DFT results

Task: estimate the DFT-PBEsol result for Nb2InB2 (Cmmm).
Answer: resistivity ρ at 300 K 28 uOhm cm

Task: estimate the PET-MAD-S 1.6 (machine-learned potential) result for TaPt2 (Immm) (+2.4% shear deformation between [100] and [010]) (remark: without LO-TO splitting).
Answer: maximum zone-center phonon frequency (no LO-TO splitting) 167 cm-1